First-principles data

With HSE06, we obtain for the (001) surface of Mg6Pt5Ag (P2/m) (20.5 Å film) a vacuum work function of 4.28 eV.